DFT results

compound	case	method	remark	energy difference relative to the AbC AcB stacking configuration [meV per unit cell]	van der Waals gap (distance between facing atomic planes) [Å]	dipole potential step (upper vacuum relative to lower vacuum) [mV]
vertically stacked bilayer of ZrSSe over SnS2 (ZrSSe ordered S-Zr-Se from below) at the midway point between AbC AcB and AbC BaC stacking	sites lettered from the bottom, anions in capitals, strained to a common lattice	DFT-LDA	not checked against measurements	2.39	2.934	-62.2